Q: What does GGA-PBE give for silicon (Si)?
A: The unit-cell edge length a is 5.476 Å, the crystallographic density D_x is 2.272 g/cc, the average nearest-neighbor distance ⟨d_NN⟩ is 2.371 Å and the mean Si–neighbor distance (4 nearest neighbors) is 2.371 Å.
In the lab, it shows a = 5.431 Å (crystalline) and a density of 2.3 g/cm³ (298 K, rounded value).